First-principles data

When Ga4AlAs5 in Cm, No. 8 is calculated with PBE, the formation energy is -0.37 eV/atom.